DFT results

AuGa (space group Pnma), Pt at the Au position, 1 out of 16 by HSE12 -> mean density of states in a window of roughly ±0.4 eV centred on E$_{F}$ 0.203 states/eV per atom
SnGe$_{14}$C (space group P3m1), neutral interstitial C, supercell size: 48 atoms by r2SCAN meta-GGA -> mean density of states in a window of roughly ±0.4 eV centred on E$_{F}$ 0.082 states/eV per atom
La$_{3}$CuN$_{3}$ (space group P4/mmm), neutral interstitial H atom, supercell size: 28 atoms by HSE06 hybrid DFT -> mean density of states in a window of roughly ±0.4 eV centred on E$_{F}$ 0.161 states/eV per atom
Ti$_{3}$Te$_{2}$Se$_{2}$ (space group Pm) by r2SCAN meta-GGA -> mean density of states in a window of roughly ±0.4 eV centred on E$_{F}$ 0.635 states/eV per atom
V$_{3}$Cu$_{2}$ (space group I4/mmm) by BEEF-vdW -> mean density of states in a window of roughly ±0.4 eV centred on E$_{F}$ 0.828 states/eV per atom
Ca$_{2}$LaSe$_{3}$ (space group P-3m1), Br at the Se position (next to 3 Ca and 3 La), 1 out of 12 by mBEEF -> mean density of states in a window of roughly ±0.4 eV centred on E$_{F}$ 0.335 states/eV per atom
Ru$_{2}$Al$_{3}$ (space group I4/mmm), Fe at the Al position (next to 6 Al and 8 Ru), 1 out of 15 by r2SCAN meta-GGA -> mean density of states in a window of roughly ±0.4 eV centred on E$_{F}$ 0.306 states/eV per atom, DOS spin polarization near E$_{F}$ 0.82 %, net μ$_{spin}$ per cell 3.15 Bohr magnetons, maximum atom-resolved spin moment 3.167 Bohr magnetons
HfTiMnRh (space group P4mm), neutral Rh-on-Hf antisite, 32-atom cell by r2SCAN meta-GGA -> mean density of states in a window of roughly ±0.4 eV centred on E$_{F}$ 0.537 states/eV per atom
Y$_{2}$Pd$_{6}$P$_{3}$ (space group P31m), neutral Y-on-Pd antisite defect (3-fold site), supercell size: 33 atoms by DFT (PBEsol) -> mean density of states in a window of roughly ±0.4 eV centred on E$_{F}$ 0.436 states/eV per atom
ScHfZr$_{6}$ (space group Amm2), neutral Sc-on-Zr antisite defect (site 2 of 4), supercell size: 32 atoms by r2SCAN+D3(BJ)-ATM+SOC -> mean density of states in a window of roughly ±0.4 eV centred on E$_{F}$ 0.875 states/eV per atom
AuAgCu$_{2}$ (space group P4/mmm) by DFT (PBEsol) -> mean density of states in a window of roughly ±0.4 eV centred on E$_{F}$ 0.276 states/eV per atom
Ti2InGa (space group P4/mmm) by HSE06 hybrid DFT -> mean density of states in a window of roughly ±0.4 eV centred on E$_{F}$ 0.482 states/eV per atom
TaW$_{3}$SSe$_{7}$ (space group Cm), neutral W-on-Se antisite defect (site 1 of 7), supercell size: 24 atoms by r2SCAN meta-GGA -> mean density of states in a window of roughly ±0.4 eV centred on E$_{F}$ 0.392 states/eV per atom
TaZn$_{2}$Ga$_{4}$ (space group I4/mmm), Sn at the Ga position, 1 out of 16 by HSE06 hybrid DFT -> mean density of states in a window of roughly ±0.4 eV centred on E$_{F}$ 0.330 states/eV per atom
CrMnPd6 (space group P4/mmm), Mo substituting for Mn, 1 in 4 by r2SCAN meta-GGA -> mean density of states in a window of roughly ±0.4 eV centred on E$_{F}$ 1.002 states/eV per atom, DOS spin polarization near E$_{F}$ 29.59 %, net μ$_{spin}$ per cell 26.92 Bohr magnetons, maximum atom-resolved spin moment 4.322 Bohr magnetons
Ni$_{2}$AuAgSn$_{4}$ (space group C2/m), neutral Sn vacancy (next to 1 Ag, 2 Au and 3 Ni), supercell size: 32 atoms by DFT (PBEsol) -> mean density of states in a window of roughly ±0.4 eV centred on E$_{F}$ 0.502 states/eV per atom
β-MoGe2 (space group I4/mmm), Cd substituting for Ge, 25% Cd by DFT-LDA -> mean density of states in a window of roughly ±0.4 eV centred on E$_{F}$ 0.568 states/eV per atom
Hf$_{5}$AlSn$_{2}$ (space group C2/c), neutral Sn-on-Al antisite defect, supercell size: 32 atoms by HSE06 hybrid DFT -> mean density of states in a window of roughly ±0.4 eV centred on E$_{F}$ 0.580 states/eV per atom
V$_{3}$Co$_{4}$Ga (space group Fmmm) by r2SCAN meta-GGA (remark: doubtful) -> mean density of states in a window of roughly ±0.4 eV centred on E$_{F}$ 0.599 states/eV per atom
HfZrB4 (space group P6/mmm) by HSEsol+SOC -> mean density of states in a window of roughly ±0.4 eV centred on E$_{F}$ 0.080 states/eV per atom
LaPtNiAl (space group R3m) by DFT (PBEsol) -> mean density of states in a window of roughly ±0.4 eV centred on E$_{F}$ 0.570 states/eV per atom
Pt$_{3}$Ag$_{5}$ (space group P4/mmm), neutral Pt vacancy (next to 4 Ag and 8 Pt), supercell size: 32 atoms by DFT-LDA -> mean density of states in a window of roughly ±0.4 eV centred on E$_{F}$ 0.700 states/eV per atom
ScIrAu$_{2}$ (space group P4/mmm) by DFT-LDA -> mean density of states in a window of roughly ±0.4 eV centred on E$_{F}$ 0.192 states/eV per atom
MnCo$_{4}$Ga$_{3}$ (space group Pmmm), neutral Ga vacancy (8-fold site), supercell size: 32 atoms by r2SCAN meta-GGA -> mean density of states in a window of roughly ±0.4 eV centred on E$_{F}$ 0.612 states/eV per atom, DOS spin polarization near E$_{F}$ -20.78 %, net μ$_{spin}$ per cell 30.13 Bohr magnetons, maximum atom-resolved spin moment 3.408 Bohr magnetons